DFT (r2SCAN) predicts that non-crystalline C47H7Si46 (mass density 2.418 g cm⁻³) (remark: a learned potential made the glass) has an εs of 11.7. r2SCAN+rVV10 gives amorphous As42Ge13Te25Se20 (remark: a learned potential made the glass) a gravimetric density of 4.927 g/cm3, an elastic modulus of 21.9 GPa, an average coordination number of 2.70, an average bond length of 2.523 Å and a ΔE_form of 0.0238 eV atom⁻¹. r2SCAN with HSE06's shift predicts that non-crystalline Ta2O5–TiO2 (83.5 mol% Ta2O5, 16.5 mol% TiO2) (remark: a learned potential made the glass) has a computed Eg (Tauc) of 4.51 eV and a refractive index at 633 nm of 2.144. r2SCAN with HSE06's shift predicts that amorphous Ge42Sb25Te25Se8 (remark: a learned potential made the glass) has a refractive index at 1550 nm of 5.066. DFT (r2SCAN) gives amorphous Si90Mg10 oxide (remark: a learned potential made the glass) an energy of formation per atom of -2.891 eV atom⁻¹. DFT (r2SCAN) predicts that amorphous Si53Zn18B16Al13 oxide (remark: a learned potential made the glass) has an εs of 5.11. DFT (r2SCAN) predicts that amorphous Sn39Ga23In21Mg17 oxide (remark: a learned potential made the glass) has an εs of 14.8. a learned potential gives non-crystalline Sb20Te52S28 (at.%) a specific mass of 5.166 g/cm3, an atomic number density of 31.21 atoms/nm³ and an average coordination number of 2.55.